DFT-PBEsol run on NaCl-type BaPo finished: hole conductivity effective mass (directional harmonic mean) = 0.284 m_e, shear modulus (VRH average) = 15.92 GPa, Young's modulus E in the Hill approximation = 40.32 GPa, single-crystal elastic constant C11 = 71.11 GPa, single-crystal elastic constant C12 = 7.64 GPa